First-principles data

A Ga atom (bonded to 4 O; 3.82 Å from the defect) at an O vacancy holding one H (charge -1; as H on metal; the missing O was bonded to 3 In and 1 Ga; nearest metals In at 2.1 Å, In at 2.3 Å, Ga at 2.4 Å, In at 2.6 Å and Ga at 3.7 Å) in InGaZnO4 in the amorphous state was studied in LAK on r2SCAN geometries (remark: such values missed their lab check; a learned potential made the glass; metals trap two of the electrons, and in HSE06 such forms are almost never as stable as charge +1), where its gallium-71 quadrupolar coupling C_Q equals -16.6 MHz.